DFT results

## silicon dangling bond back-bonded to three oxygen atoms near the interface of SiO2 with Si(001), 3.1 Å into the amorphous SiO2 from interface 1, total charge 0, reaction: Si-H → bare Si + H on a nearby anion
r2SCAN meta-GGA results
remark: one path at one site in one model; only H's modes are counted; the same calculation in HSE06 missed its lab check
zero-point energy contribution to the forward reaction barrier for hydrogen (¹H): -0.087 eV
ZPE correction to Ea,fwd with D in place of H: -0.061 eV
ZPE correction to the reverse activation energy (H): -0.154 eV
ZPE correction to the reverse activation energy (D): -0.109 eV
zero-point vibrational energy (ZPVE) correction to the energy of reaction, with H: 0.067 eV
zero-point energy correction to the reaction energy, with deuterium: 0.047 eV

## borophosphosilicate glass with three B and two P to 14 Si (modelled as Si28B6P4O75), reaction P=O + HCl → P(Cl)-OH of one molecule with one P=O bond, at one 1.45 Å bond picked as typical, with the attacked P bonded to O at 1.45, O at 1.56, O at 1.56 and O at 1.58 Å, and the double bond's O to 1 P
rev-vdW-DF2 on r2SCAN+rVV10 geometries results
remark: not checked against measurements; the glass is a bond-switching model; includes a lasting rearrangement of the glass
energy of the pre-reaction complex relative to the gas-phase molecule and the bare glass: -0.41 eV

## the reaction CH2C(CH)O* → CH2C(C)O* + H* on Al/Cu-terminated η2-CuAl(001) (axes b < c < a)
harmonic transition-state theory on RPBE//rev-vdW-DF2 results
log10 kf(200 °C) in s⁻¹: -2.0
log10 kf(300 °C) in s⁻¹: 0.6
log10 kf(400 °C) in s⁻¹: 2.5
log10 of the reverse rate constant in s⁻¹ at 300 °C, per site at unit coverages: 4.6

## 2H-aluminum nitride, substitutional arsenic on the nitrogen site (AsN), net spin 2 μB at charge +2 and 1 μB at charge +1
HISS results
remark: the spin is unsure; from an extrapolated curve; such barriers missed their lab check, and real ones can be far lower
classical hole-capture energy barrier from the crossing of the configuration-coordinate curves, initial charge +1: 0.02 eV